Simulation summary

At the r2SCAN meta-GGA level, a tetragonal B3N2As(100) slab [I-4m2] (t_film = 4.2 Å) shows a mean nearest-neighbor separation of 1.612 Å, a height difference between the highest and lowest nuclei in the film of 3.852 Å and a smallest interatomic separation of 1.476 Å.
According to r2SCAN meta-GGA, an orthorhombic Sr2Ni3(110) slab [Cmce] (t_film = 4.5 Å) has a mean nearest-neighbor separation of 2.593 Å, a height difference between the highest and lowest nuclei in the film of 3.490 Å and a smallest interatomic separation of 2.322 Å.
According to r2SCAN meta-GGA, the (010) surface of Ba3Al2GeSi [Imm2] (12.5 Å film) has a mean nearest-neighbor separation of 2.938 Å, a height difference between the highest and lowest nuclei in the film of 10.48 Å and a smallest interatomic separation of 2.519 Å.
According to r2SCAN meta-GGA, a rhombohedral Ti3InS6(11-20) slab [R-3] (t_film = 8.7 Å) has a mean nearest-neighbor separation of 2.396 Å, a height difference between the highest and lowest nuclei in the film of 8.446 Å and a smallest interatomic separation of 2.289 Å.
According to r2SCAN meta-GGA, the (110) surface of RhPdGa [I4mm] (12.3 Å film) has a mean nearest-neighbor separation of 2.516 Å, a height difference between the highest and lowest nuclei in the film of 10.61 Å and a smallest interatomic separation of 2.435 Å.
According to DFT (PBEsol), the (100) surface of BaIn3Bi [I4mm] (9.8 Å film) has a mean nearest-neighbor separation of 3.108 Å and a smallest interatomic separation of 2.879 Å.
At the r2SCAN meta-GGA level, a monoclinic WInO4(001) slab [P2_1/c] (t_film = 10.6 Å) shows a mean nearest-neighbor separation of 1.903 Å, a height difference between the highest and lowest nuclei in the film of 10.52 Å and a smallest interatomic separation of 1.735 Å.
At the r2SCAN meta-GGA level, an orthorhombic Cu2InSn(100) slab [Pmmn] (t_film = 4.1 Å) shows a mean nearest-neighbor separation of 2.587 Å, a height difference between the highest and lowest nuclei in the film of 2.247 Å and a smallest interatomic separation of 2.510 Å.
At the r2SCAN meta-GGA level, a cubic thorium monoselenide(110) slab [Pm-3m] (t_film = 5.1 Å) shows a mean nearest-neighbor separation of 3.048 Å, a height difference between the highest and lowest nuclei in the film of 2.496 Å and a smallest interatomic separation of 3.048 Å.
At the DFT (PBEsol) level, a (110) thin film of Ti4MnIr (thickness of about 8 Å, with substitution of the outermost Ir by Pt) shows a mean nearest-neighbor separation of 2.510 Å, a thickness excluding van der Waals radii of 6.462 Å and a distance from a substituent to the closest unsubstituted atom of the slab of 2.608 Å.
At the DFT (PBEsol) level, the (001) surface of SrTeO4 [C2/c] (6.2 Å film) shows a mean nearest-neighbor separation of 1.996 Å, a height difference between the highest and lowest nuclei in the film of 6.333 Å and a smallest interatomic separation of 1.845 Å.
According to r2SCAN meta-GGA, an orthorhombic CaNiSi2(001) slab [Cmcm] (t_film = 3.9 Å) has a mean nearest-neighbor separation of 2.435 Å, a height difference between the highest and lowest nuclei in the film of 2.222 Å and a smallest interatomic separation of 2.233 Å.